Computed values

[PBEsol] IrPt [#166], (10-10) biaxial strain, ε = -1.5%: lowest q = 0 optical phonon frequency ν_opt (minus sign if imaginary) = 117.0 cm-1